{"compound": "slab model of the tetragonal ZrO2 (112) surface (P42/nmc, free-standing, 3 cation layers)", "system": "pristine surface, fixed symmetry, indexed using lattice parameters 3.6, 3.6 and 5.2 Å", "method": "one-shot HSE06 on r²SCAN+rVV10 orbitals and geometries", "remark": "this method missed its lab check; keeps its phase only while its symmetry is held; the k-mesh can miss a band edge", "average bulk-referenced IP of the two surfaces [eV]": 7.21}
{"compound": "HCl-mediated Si–N bond cleavage in the Si(NH2)3-NH2 cluster model of SiN_x in water", "system": "explicit solvation by 3 extra waters, 1 molar etchant in preassociated form, direct channel, not via an adduct", "method": "ωB97M-V/SMD//B3LYP-D4", "remark": "this method missed its lab check; the change with temperature is unreliable; a lower path may exist; ωB97M-V's Si-N barriers are far below those from measured etch rates", "free energy of activation ΔG_act (80 °C, max. rise from reactants or any prior minimum) [kJ mol⁻¹]": 49.1, "log10(k_Eyring/s⁻¹) per bond at 80 °C with 1 mol/L pre-associated etchant": 5.6}
{"compound": "adsorbed SiHN(C(CH3)(NCH3))(CH3) on the (0001) surface of ruthenium", "method": "rev-vdW-DF2", "Si–H bond distance in the adsorbate [Å]": 1.51}
{"compound": "pristine W(110)", "system": "reaction SiH2(NEt2)2 → SiH(NEt2)2* + H* (SiH2(NEt2)2 = bis(diethylamino)silane), supercell area of 1.13 nm²", "method": "rev-vdW-DF2//r²SCAN+rVV10", "remark": "r2SCAN+rVV10 missed its lab check on barriers", "E_TS relative to the separated reactants [eV]": -3.40}